{"formula": "antifluorite magnesium germanide(111) surface", "case": "7.3 Å film", "xc": "PBE", "remark": "doubtful: it includes the strain energy of another functional's geometry", "surface energy [J/m²]": 0.57}
{"formula": "Ge5Si", "sg": "Cm, No. 8", "case": "neutral point defect V_Ge (next to 2 Ge and 2 Si), 30-atom cell, Si-rich", "xc": "PBEsol", "formation energy E_f [eV]": 2.97}
{"formula": "NaHg2", "sg": "P6/mmm, No. 191", "xc": "PBE", "remark": "doubtful", "D(E) averaged from about 0.2 eV below to about 0.2 eV above EF [states/eV per atom]": 0.381, "mean magnitude of the group velocity on the Fermi surface [10⁵ m/s]": 8.454}
{"formula": "wurtzite indium nitride(11-20) surface", "sg": "P63mc, No. 186", "case": "7.2 Å film", "xc": "B3LYP", "ionisation energy [eV]": 6.05}
{"formula": "TaNbC2", "sg": "P-3m1, No. 164", "xc": "PBEsol", "V/N [Å³/atom]": 11.6}
{"formula": "vanadium dioxide(R)", "case": "neutral point defect v_V, 24-atom cell", "xc": "LDA", "average outward movement of the atoms coordinating the defect site [Å]": 0.101, "maximum host-atom displacement Δr_max [Å]": 0.273}
{"formula": "InGaSbAs", "sg": "R3m, No. 160", "xc": "PBE", "a-axis length [Å]": 4.385, "length of lattice vector c [Å]": 21.67, "crystallographic density Dx [g/cc]": 5.264, "mean nearest-neighbour (NN) spacing [Å]": 2.654, "shortest nearest-neighbor distance [Å]": 2.629}
{"formula": "SrCd", "sg": "Pm-3m", "xc": "WC", "D(E) averaged from about 0.4 eV below to about 0.4 eV above EF [states/eV per atom]": 0.749}
{"formula": "stishovite (silica)", "sg": "P42/mnm, No. 136", "case": "(001) surface, 8.1 Å film", "measured": "SiO2 (amorphous): ionisation energy = 9.4 eV", "xc": "PBE+D3(BJ)", "ionisation energy [eV]": 6.81}
{"formula": "Si4C2SnGe", "sg": "Pm", "xc": "PBE+D3(BJ)", "V/N [Å³/atom]": 16.7}
{"formula": "SrZn2AsSb(11-20) surface", "sg": "P3m1, No. 156", "case": "6.5 Å film", "xc": "PBEsol", "surface energy [J/m²]": 0.56}
{"formula": "B12P6As3BiSb2", "sg": "Pm", "xc": "r2SCAN", "crystallographic density Dx [g/cc]": 4.996, "mean nearest-neighbour (NN) spacing [Å]": 2.034, "a-axis length [Å]": 5.880, "unit-cell edge length b [Å]": 6.766, "length of lattice vector c [Å]": 8.294, "conventional unit cell angle β [deg]": 90.43}
{"formula": "In2AsN", "sg": "P4/mmm, No. 123", "xc": "PBE", "remark": "doubtful: it includes the strain energy of another functional's geometry", "enthalpy of mixing ΔH_mix from the Fm-3m end members InN and InAs [meV per atom]": 407.9}
{"formula": "IrSi2", "sg": "Fm-3m, No. 225", "xc": "PBEsol", "D(E) averaged from about 0.4 eV below to about 0.4 eV above EF [states/eV per atom]": 0.382}
{"formula": "CuAl3(10-10) surface", "sg": "P-3m1, No. 164", "case": "7.2 Å film", "xc": "PBE+D3(BJ)", "D(E) averaged from about 0.2 eV below to about 0.2 eV above EF [states/eV per atom]": 0.305}
{"formula": "RuCoAl2", "sg": "P4/mmm", "case": "(110) surface, 6.2 Å film", "xc": "PET-OMat-S (machine-learned potential)", "surface energy [J/m²]": 2.09}